- a-InGaZnO$_{4}$ cooled at a rate of 3 × 10¹² K/s, O atom (bonded to 2 In, 1 Ga and 1 Zn; 2.66 Å from the defect) at interstitial H (charge -1; as H on metal; nearest metals Ga at 1.6 Å, Zn at 1.8 Å, Zn at 2.5 Å, Ga at 2.6 Å and Zn at 2.7 Å): r2SCAN (remark: not checked against measurements; a learned potential made the glass; usually not the lowest form at this charge; without the cell's charged background, about 0.2 eV higher per unit of positive charge; with the core hole its sign may differ) initial-state O 1s binding energy relative to the average for oxygen in the defect-free film 0.12 eV, defect-induced initial-state shift in the O 1s binding energy of the same atom 0.01 eV